First-principles data

* rutile TiO₂ in P4₂/mnm, Pd_Ti defect, charge -2, spin 1, about D2h symmetry, nucleus: Pd with 6 O at 2.10 to 2.16 Å, part of the defect and with the most spin: HSE06 (remark: transition-metal guests' couplings missed their lab check; the orbital term is left out, and may be large) anisotropic hyperfine parameter b for ¹⁰⁵Pd (A∥ = a + 2b) 3.53 MHz